GaCl3/Si(100)-p(2×2), clean surface with buckled dimers, not dissociated, surface concentration 0.85E14 cm-2 by r²SCAN+rVV10 (remark: partly dissociated, with a bond stretched by over 18%; at best metastable, as a reacted form is lower in r2SCAN+rVV10) -> vacuum level shift on adsorption 0.23 eV
Si2Cl6(ads) on a-SiO2, OH site density 4.1 /nm², not dissociated, surface concentration 0.69E14 cm-2 by r²SCAN+rVV10 (remark: one small patch, and a learned potential made the glass; the surface is metastable, as it has a lower form) -> vacuum level shift on adsorption -0.04 eV